Calculated properties

| Compound | Space group | System | Method | Remark | A_iso(¹¹⁵In) [MHz] | Anisotropic ¹¹⁵In hyperfine interaction constant b (A∥ = a + 2b) [MHz] |
|---|---|---|---|---|---|---|
| zinc-blende indium phosphide | #216 | (Cd_In–C_P) defect complex, charge -1, spin 1/2, about C3v symmetry, nucleus: In with 4 P at 2.55 to 2.56 Å, 4.68 Å from the atom with the most spin, mean of 3 alike | DD-PBE0 on HSE06 geometries | the isotropic part lacks core polarization | -15.5 | -0.39 |
| bixbyite indium oxide | - | (N_O–Mo_In) defect complex, charge +1, spin 1/2, on the In site with 6 O at a mean 2.19 Å, about C1 symmetry, nucleus: In with 6 O at 2.17 to 2.25 Å, 3.44 Å from the atom with the most spin | PBEsol on HSE06 geometries | not a gapped ground state in this method; the isotropic part lacks core polarization | 77.0 | 0.74 |